Computed values

- Rb3Bi in Fm-3m, at 2 GPa: GW (G0W0@PBE) calculated E_gap 1.15 eV
- La4B2N5 in C2/m, no. 12: PBEsol cell volume per atom 14.6 Å^3/atom
- CsK3Cl4 in Pm-3m, -0.8% biaxial strain in the (001) plane: CHGNet 0.3.0 (machine-learned potential) (remark: without LO-TO splitting) highest optical phonon frequency at Γ 158 1/cm
- NaYF4 (sodium yttrium tetrafluoride) in R-3m, no. 166, ε_[0001] = +1.5%, uniaxial: HSE06 calculated E_gap 8.81 eV